amorphous gallium-zinc oxide (1:5 Ga:Zn), O atom (bonded to 4 Zn; 2.59 Å from the defect) at an O vacancy with one H 2.3 Å away (charge -1; as H on metal; the missing O was bonded to 1 Ga and 3 Zn; the metals nearest to the vacant site are Zn at 1.3 Å, Ga at 1.5 Å, Zn at 2.0 Å, Zn at 2.4 Å and Zn at 3.5 Å); HSE06 on r²SCAN geometries (remark: such values missed their lab check; a learned potential made the glass; metals trap two of the electrons, and in HSE06 such forms are almost never as stable as charge +1); ¹⁷O quadrupolar coupling constant C_Q: 3.02 MHz
TiAl3 (I4/mmm), S migration by the interstitial mechanism, in the fastest direction, within the (001) plane; RPBE + harmonic transition-state theory on rescaled r²SCAN geometries and vibrations (remark: not checked against measurements; one saddle of the network is mostly a move of host atoms, with an assumed prefactor; most of the impurity would be trapped at vacancies, so a measured diffusivity would be lower); log10 of the diffusion coefficient in m²/s at 100 °C: -14.8; log10 of the diffusion coefficient in m²/s at 400 °C: -11.1; log10 of the diffusion coefficient in m²/s at 800 °C: -9.4; Arrhenius activation energy E_a of diffusion at 400 °C: 0.62 eV; log10 of the diffusion pre-exponential factor D_0 (m²/s) at 400 °C: -6.5
hydroxylated α-phase Al2O3(0001) at 15.3 bridging OH per nm², reaction O-H* + Pt(MeCp)Me3 → O-Pt(MeCp)Me2* + CH4 (first ligand exchange), 1.37 nm² supercell; r²SCAN+rVV10; change in outward dipole moment per cell from the pre-reaction to the post-reaction surface (any gaseous product removed): -0.25 e Å
substrate-free Hf0.5Zr0.5O2 film 6 cation layers thick, cut parallel to the (111) plane of the monoclinic P21/c crystal, alternating Hf and Zr layers, bare, 2 Y and 1 V_O per 49 Å² cell with Y substituted for Hf, dopants in the outermost cation layer; one-shot HSE06 on r²SCAN+rVV10 orbitals and geometries (remark: not checked against measurements; the k-mesh can miss a band edge); ionization potential (IP) at the face nearest the dopants: 7.45 eV; ionisation potential of the surface furthest from the dopants: 7.80 eV; electron affinity (EA) at the face closest to the dopants: 2.09 eV; E_EA at the face opposite the dopant side: 2.44 eV; computed VBM–CBM gap (counting any surface states): 5.4 eV
CH3CCHCCH3(ads) → CH3CCHCCH2(ads) + H(ads) on Al-terminated NiAl(100); rev-vdW-DF2 (remark: this method missed its lab check); E_a from the adsorbed reactant: 1.20 eV
solid W(C5H4CMe3)2Cl2, molecular crystal, space group P21, hypothetical packing copied from the Mo analogue; rev-vdW-DF2 (remark: this method missed its lab check on differences between like compounds); vibrational zero-point energy of the vapour relative to the solid: -3.4 kJ/mol
AlN(10-10) with one NH2 on each surface Al atom and one H on each surface N atom, surface N atom (bonded to H and Al, and to Si of the adsorbate; accepting an H bond from N, donating an H bond to N; level with the adsorbate-free surface's top heavy atom) beside the adsorbed product of the step N-H* + SiH3(NiPr2) → N-SiH3* + HNiPr2, at a coverage of 1.08/nm²; r²SCAN on r²SCAN+rVV10 geometries (remark: the product may have lower forms); Bader effective charge of nitrogen in the ground state: -1.99 e; Bader atomic charge q(N) in the core-hole final state, hole charge counted: -1.56 e
interstitial hydrogen near the interface of amorphous SiO2 on (-201) β-Ga2O3, 5.2 Å into the β-Ga2O3 from interface 2, bonded to 1 O at charge +1, bonded to 2 Ga at charge -1; TASK (remark: one site in one model; shallow levels aren't counted; its depth differs with its charge); preferred charge state for Fermi level at VBM (β-Ga2O3): 1 e; favored defect charge state with the Fermi level at E_C of β-Ga2O3: -1 e